Calculated properties

Crystal & Symmetry & Functional & Result \\
\hline
cerium cobalt boride CeCo12B6 & R-3m, no. 166 & r2SCAN & site moments (Ce) -0.81 μB; site moments (B) -0.07 μB \\
NiWO(PO$_4$)$_2$ & #62 & r2SCAN+U & site moments (Ni) 1.71 μB \\
ScMg2Co & P4mm & r2SCAN & site moments (Sc) -0.27 μB; site moments (Co) 1.32 μB \\
Mg$_{14}$MnGa & #38 & r2SCAN & site moments (Mn) 4.24 μB; site moments (Ga) -0.04 μB \\
TiV2Ir & F-43m & r2SCAN & site moments (Ir) 0.12 μB \\
Sc$_8$RhSn$_2$ & #71 & r2SCAN & site moments (Rh) -0.05 μB; site moments (Sn) -0.09 μB \\
Gd3Mn2C6 & P63/m & r2SCAN & site moments (Gd) 6.98 μB \\
Y$_2$FeRu$_3$ & #166 & r2SCAN & site moments (Y) -0.10 μB; site moments (Fe) 2.86 μB; site moments (Ru) -0.08 μB \\